Within DFT (r2SCAN), Lu4Al3GaC4 (space group Cm) is found to have an average distance from Al to its 2 nearest neighbors of 2.045 angstrom.